DFT results

crystal, case, method, remark, electric quadrupole interaction constant C_Q(⁶⁷Zn) [MHz], asymmetry parameter η of the electric field gradient tensor
underdense amorphous InGaZnO4 of density 5.53 g/cm³, "Zn atom (neighbours O at 1.90, 1.99, 2.01 and 2.06 Å; nearest metal Ga at 2.73 Å; 2.07 Å from the defect) at an O vacancy (charge +2; the missing O was bonded to 1 In and 3 Zn; nearest metals Zn at 2.1 Å, In at 2.2 Å, Zn at 2.7 Å, Zn at 2.8 Å and Ga at 3.3 Å)", r²SCAN, such values missed their lab check; a learned potential made the glass, -23.4, 0.52